DFT results

When ZrN (space group P63/mmc) is calculated with PBEsol, the density of states N(E) averaged over approximately E_F ± 0.2 eV is 0.220 states/eV per atom.
We ran PBEsol on Nb2Mo2CN2 (space group Imm2) and found that its density of states N(E) averaged over approximately E_F ± 0.2 eV is 0.430 states/eV per atom.